{"formula": "O vacancy near the SiO2/Si(001) interface (model 2)", "case": "5.2 Å deep in a-SiO2, measured from interface 1", "xc": "HSE", "remark": "one site in one model; shallow levels aren't counted", "single stable charge state over the full range of EF in the Si gap [e]": 0.00}
{"formula": "near-interface V_Si in the HfO2/SiO2/Si(110) gate stack", "case": "at a depth of 2.8 Å in the Si from interface 1, between its upper (110) surface and SiO2, site bound to 4 Si", "xc": "HSE", "remark": "one site in one model; shallow levels aren't counted", "single stable charge state over the full range of EF in the Si gap [e]": 0.00}